CaLaCo₄As₄ (space group #123) by vdW-DF-cx => average DOS within approximately ±0.2 eV of the Fermi level 0.635 states/eV per atom, spin polarisation of the electronic states near the Fermi level 7.97 %, maximum site-projected spin moment 0.675 μB
KRuAlH₆ (space group #149) by HSE06 => calculated E_gap 3.4 eV